DFT results

* Ti6CuAlGa in P-6, hexagonal: DFT-PBEsol formation energy per atom -0.2 eV atom⁻¹
* La2Ni3 in Cmce: PET-OMat-S (machine-learned potential) formation energy per atom -0.3 eV atom⁻¹